Calculated properties

crystal; symmetry; functional; width of hyperbolic range [eV]; mean interband ε2 from 800 to 2500 nm
Al2InPd5; I4/mmm; DFT-r2SCAN; 0.00; 26